## cinnabar (mercuric sulfide), (0001) in-plane biaxial strain of +3%
r2SCAN+D3(BJ) results
wavenumber of the lowest-lying optical phonon at the Brillouin zone centre (negative if imaginary): 37.48 cm-1